single adatom of W on Ru(0001) with one quarter of its top-layer sites taken by Ag | GGA-PBEsol (remark: the added element's arrangement is assumed) | exchange-reaction energy with a surface atom -1.789 eV
single adatom of W on Ta(110) with one quarter of its top-layer sites taken by Mn | GGA-PBEsol (remark: a lower site may have been missed; the clean slab's structure differs between functionals; the added element's arrangement is assumed) | exchange-reaction energy with a surface atom -0.420 eV